DFT results

B on Si's site next to C on N's site in beta-Si3N4 (P63/m) (charge +1, C1 symmetry) was studied in RPBE at r2SCAN's lattice, where its mean separation of the defect's boron atom from 3 neighbouring nitrogen atoms equals 1.488 angstrom and its C–N bond length at the defect equals 1.550 angstrom.